crystal; space group; system; method; result
InB₂N₃; P6₃/m; at a pressure of 3 GPa; optB88-vdW; directionally averaged hole effective mass (harmonic mean) 1.579 m₀
Ga2AlP3; Cm; at 3 GPa; WC; directionally averaged hole effective mass (harmonic mean) 0.320 m₀
magnesium cadmium mercury sulfide (MgCd₂HgS₄); I4̄2m; uniaxial strain ε = +0.8% along [100]; revTPSS; "directionally averaged hole effective mass (harmonic mean) 0.437 m₀; median energy of optical excitations 5.654 eV"
HgZn3S4; R3m; -; AM05; directionally averaged hole effective mass (harmonic mean) 0.424 m₀